Compound & Symmetry & Functional & Remark & Enthalpy of mixing ΔH_mix from the I-4 end members K2TlFeO4 and Rb2TlFeO4 [meV atom⁻¹] \\
\hline
RbKTlFeO4 & I-4 & PBEsol0 & not the ground state; doubtful: it includes the strain energy of another functional's geometry & 8.913 \\